{"formula": "clean tungsten (110) surface", "case": "ordered monolayer of the phosphonic acid C18H39O3P (R-PO(OH)2 → RPO3H* + ½ H2, R = octadecyl)", "xc": "rev-vdW-DF2", "remark": "this kind of calculation missed its lab check", "grafting density giving the lowest per-molecule energy (of 3.54, 4.04 and 4.72) [molecules/nm²]": 4.72}
{"formula": "clean cobalt (0001) surface", "case": "ordered monolayer of the alkyne C20H38 (R-C≡CH → RCC* + ½ H2, R = octadecyl)", "xc": "rev-vdW-DF2", "remark": "this kind of calculation missed its lab check", "grafting density giving the lowest per-molecule energy (of 3.81, 4.76 and 5.44) [molecules/nm²]": 3.81}
{"formula": "bare monoclinic HfO2(001)", "case": "ordered monolayer of the carboxylic acid C13H10O2 (R-COOH → RCOO* + H*, R = biphenyl-4-yl, H* on a surface anion)", "xc": "optB88-vdW on rev-vdW-DF2 geometries", "remark": "this kind of calculation missed its lab check; at one density or more, includes a rearrangement of the surface", "surface density that minimises the energy per molecule, of the two values 2.53 and 3.79 [molecules/nm²]": 2.53}
{"formula": "unpassivated (110) face of rutile-structured SnO2", "case": "ordered monolayer of the phosphonic acid C12H27O3P (R-PO(OH)2 → RPO3H* + H*, R = dodecyl, H* on a surface anion)", "xc": "BEEF-vdW on rev-vdW-DF2 geometries", "remark": "this kind of calculation missed its lab check; sensitive to the slab's thickness; at one density or more, not every molecule is bonded to the surface; at one density or more, a proton has passed between the heads, so the equation gives their average form; at one density or more, protons moved, so the layer isn't quite the equation's product", "grafting density giving the lowest per-molecule energy (of 2.33, 3.11 and 4.66) [molecules/nm²]": 2.33}
{"formula": "clean θ-TaN(0001) slab terminated in Ta", "case": "ordered monolayer of the phosphonic acid C18H39O3P (R-PO(OH)2 → RPO3H* + ½ H2, R = octadecyl)", "xc": "rev-vdW-DF2", "remark": "this kind of calculation missed its lab check; at one density or more, a head's P has sunk onto the metal, so it's no plain phosphonate; at one density or more, a packing that reacted further is lower, so the layer may not last; at one density or more, a proton has passed between the heads, so the equation gives their average form", "grafting density giving the lowest per-molecule energy (of 3.36, 3.84 and 4.48) [molecules/nm²]": 3.84}
{"formula": "bare Al(111)", "case": "ordered monolayer of the phosphonic acid C11H25O4P (R-PO(OH)2 → RPO3H* + ½ H2, R = 11-hydroxyundecyl)", "xc": "rev-vdW-DF2", "remark": "this kind of calculation missed its lab check", "grafting density giving the lowest per-molecule energy (of 3.63, 4.15 and 4.84) [molecules/nm²]": 4.15}
{"formula": "unfunctionalized NiAl(110)", "case": "ordered monolayer of the phosphonic acid C4H11O3P (R-PO(OH)2 → RPO3H* + ½ H2, R = butyl)", "xc": "rev-vdW-DF2", "remark": "this kind of calculation missed its lab check", "surface density that minimises the energy per molecule, of the two values 3.46 and 4.33 [molecules/nm²]": 4.33}
{"formula": "bare wurtzite ZnO(10-10)", "case": "ordered monolayer of the amine C10H6F17N (R-NH2 → RNH2*, R = 1H,1H,2H,2H-perfluorodecyl)", "xc": "rev-vdW-DF2", "remark": "this kind of calculation missed its lab check", "grafting density giving the lowest per-molecule energy (of 1.99, 2.39 and 2.98) [molecules/nm²]": 1.99}
{"formula": "clean niobium (110) surface", "case": "ordered monolayer of the thiol C4H10S (R-SH → RS* + ½ H2, R = butyl)", "xc": "BEEF-vdW on rev-vdW-DF2 geometries", "remark": "this kind of calculation missed its lab check", "grafting density giving the lowest per-molecule energy (of 3.72, 4.34 and 5.21) [molecules/nm²]": 3.72}
{"formula": "clean platinum (111) surface", "case": "ordered monolayer of the alcohol C4H10O (R-OH → RO* + ½ H2, R = butyl)", "xc": "BEEF-vdW on rev-vdW-DF2 geometries", "remark": "this kind of calculation missed its lab check", "grafting density giving the lowest per-molecule energy (of 3.75, 4.28 and 5) [molecules/nm²]": 3.75}
{"formula": "bare α-Al2O3(1-102)", "case": "ordered monolayer of the carboxylic acid C19H38O2 (R-COOH → RCOO* + H*, R = octadecyl, H* on a surface anion)", "xc": "r2SCAN+rVV10 on rev-vdW-DF2 geometries", "remark": "this kind of calculation missed its lab check", "surface density that minimises the energy per molecule, of the two values 2.74 and 4.11 [molecules/nm²]": 4.11}
{"formula": "bare Ni(111)", "case": "ordered monolayer of the sulfonic acid C4H10O3S (R-SO3H → RSO3* + ½ H2, R = butyl)", "xc": "r2SCAN+rVV10 on rev-vdW-DF2 geometries", "remark": "this kind of calculation missed its lab check", "grafting density giving the lowest per-molecule energy (of 3.21, 3.85 and 4.81) [molecules/nm²]": 3.21}
{"formula": "clean copper (100) surface", "case": "ordered monolayer of the carboxylic acid C12H25NO2 (R-COOH → RCOO* + ½ H2, R = 11-aminoundecyl)", "xc": "rev-vdW-DF2", "remark": "this kind of calculation missed its lab check", "grafting density giving the lowest per-molecule energy (of 3.94, 4.51 and 5.26) [molecules/nm²]": 5.26}
{"formula": "unfunctionalized GaN(10-10)", "case": "ordered monolayer of the carboxylic acid C7HF5O2 (R-COOH → RCOO* + H*, R = pentafluorophenyl, H* on a surface anion)", "xc": "optB88-vdW on rev-vdW-DF2 geometries", "remark": "this kind of calculation missed its lab check", "grafting density giving the lowest per-molecule energy (of 2.43, 3.04 and 4.06) [molecules/nm²]": 3.04}
{"formula": "4H-SiC(0001), with one OH on each top Si atom", "case": "ordered monolayer of the silanetriol C4H12O3Si (O-H* + R-Si(OH)3 → O-Si(OH)2R* + H2O, R = butyl)", "xc": "r2SCAN+rVV10 on rev-vdW-DF2 geometries", "remark": "this kind of calculation missed its lab check; on the hexagonally stacked one of this polytype's two terraces; the silanes aren't cross-linked", "grafting density giving the lowest per-molecule energy (of 3.49, 4.07 and 4.88) [molecules/nm²]": 3.49}
{"formula": "bare TiC(100)", "case": "ordered monolayer of the phosphonic acid C12H27O3P (R-PO(OH)2 → RPO3H* + ½ H2, R = dodecyl)", "xc": "optB88-vdW on rev-vdW-DF2 geometries", "remark": "this kind of calculation missed its lab check", "grafting density giving the lowest per-molecule energy (of 3.06, 3.57 and 4.29) [molecules/nm²]": 3.57}
{"formula": "clean gold (111) surface", "case": "ordered monolayer of the phosphonic acid C4H11O3P (R-PO(OH)2 → RPO3* + H2, R = butyl)", "xc": "rev-vdW-DF2", "remark": "this kind of calculation missed its lab check; without the herringbone reconstruction", "grafting density giving the lowest per-molecule energy (of 3.43, 3.92 and 4.58) [molecules/nm²]": 3.43}